Relaxed structures from a DFT study of the aqueous cleavage of the Si-O bond of Si(OH)3-OH by HF2⁻ with NH4⁺; 3 further explicit waters, its parts already together

They can include metastable forms and fragments. Learned potentials proposed many of the starting structures.

An intermediate (2 F, 15 H, 1 N, 7 O and 1 Si atoms, singlet), relaxed in B3LYP-D4 in a continuum of water:
26
pbc="F F F"
O -3.303 0.576 1.015
Si -1.704 0.353 0.597
O -0.673 1.685 0.635
O -1.138 -1.166 0.142
O -1.324 -0.077 2.316
F -2.005 0.69 -1.062
F 0.97 -0.481 2.787
N 2.363 -0.433 0.297
O 1.477 1.879 -1.078
O 0.006 0.435 -3.008
O 0.784 -1.88 -1.627
H -3.867 0.864 0.283
H -0.286 1.862 1.505
H -0.959 -1.755 0.889
H -0.062 -0.293 2.616
H -1.759 0.461 2.994
H 3.372 -0.562 0.42
H 1.98 -1.176 -0.318
H 1.89 -0.463 1.221
H 2.166 0.483 -0.173
H 1.099 1.444 -1.875
H 0.698 1.929 -0.477
H -0.775 0.569 -2.435
H 0.342 -0.44 -2.718
H 0.697 -2.802 -1.911
H 0.009 -1.701 -1.037
